Crystal; Space group; measured; Functional; Result
monoclinic zinc gallium telluride; Pc; ZnGa2Te4 (defect chalcopyrite or defect stannite): density 5.57 g/cm³ (298 K); r2SCAN+rVV10; "density 5.62 g/cm³; energy above competing phases 9 meV/atom; cohesive energy 2.98 eV/atom"
orthorhombic V3PdAu2; Pmmn; -; r2SCAN; "density 11.69 g/cm³; energy above competing phases 76 meV/atom; cohesive energy 4.28 eV/atom; states at Fermi level 0.63 per eV per atom"
antiperovskite lithium oxybromide; Pm-3m; -; r2SCAN; "density 3.14 g/cm³; cohesive energy 3.63 eV/atom"
tetragonal NiTeO4; P-42_1m; -; r2SCAN+U; density 6.33 g/cm³